Simulation summary

When PdCrO4 in No. 65 is calculated with AM05, the magnetic moment is 0.26 μB per atom. When the (110) surface of TaPd in No. 123 (3.9 Å thick film) is calculated with r2SCAN, the density of states within about 0.2 eV of the Fermi level is 0.948 states/eV per atom. When the (100) surface of YTaAl in No. 129 (6.1 Å thick film) is calculated with HSE12, the calculated band gap is 0.00 eV. We ran HSE06 on the (101) surface of ordered TiIn0.8Al0.2 in No. 123 (8.7 Å thick film) and found that its work function is 3.54 eV. When ordered PtS0.5SeTe0.5 in No. 4 is calculated with HSE06, the calculated smallest direct gap is 1.887 eV. When substitutional Si on the Ga site (site 2 of 2) in Ag12Ga3Sn in No. 123 (sublattice concentration 1/6) is calculated with HSE12s (remark: doubtful: the k-mesh, or the interpolation on it, may be too coarse), the density of states within about 0.4 eV of the Fermi level is 0.301 states/eV per atom. We ran PBEsol on Al5GaSi6P6 in Cm and found that its mean electronic relative permittivity is 10.56 and its long-wavelength refractive index (mean over directions) is 3.249. We ran PBEsol on the (100) surface of Tl4InBr5 in No. 87 (10.3 Å thick film) and found that its calculated smallest direct gap is 2.102 eV. When La2Cd3Ga2 in No. 12 is calculated with r2SCAN, the elastic Debye temperature is 227.5 K. We ran r2SCAN on the (11-20) surface of NbAuSe2 in No. 194 (8.5 Å thick film) and found that its surface energy is 0.94 J/m². We ran PBEsol on the (100) surface of HfTa2Nb2C5 in No. 12 (10.6 Å thick film) and found that its surface energy is 2.61 J/m². We ran r2SCAN on the (100) surface of BaPb2F5I in No. 129 (12.0 Å thick film) and found that its ionization energy is 6.57 eV. We ran HSE06 on Zn substituting for In (next to 2 As and 2 Sb) in In3GaAs3Sb in Pm (1 in 12) and found that its calculated gap between filled and empty levels is 0.000 eV. When a (110) slab of LaYInGa (approximately 8 Å thick) is calculated with PBEsol, the density of states within about 0.2 eV of the Fermi level is 1.226 states/eV per atom. We ran HSE06 on the (100) surface of Zr4NiS8 in No. 12 (12.5 Å thick film) and found that its magnetic moment is 0.09 μB per atom. When Re substituting for Mn in MnAg3Se4 in I-42m (1 in 4) is calculated with PBEsol, the density of states within about 0.4 eV of the Fermi level is 0.425 states/eV per atom, the spin polarisation near the Fermi level is 45.96 %, the net spin moment of the cell is 7.966 μB and the largest spin moment on one atom is 2.956 μB.